Calculated properties

KBaSrYTi4O12 [P2/c, #13]; DFT-HSE06; formation energy per atom -3.20 eV per atom
AcRhSi3 [C2/m, #12]; DFT-r2SCAN; modulus of rigidity (G) 54 GPa; tensile modulus 140 GPa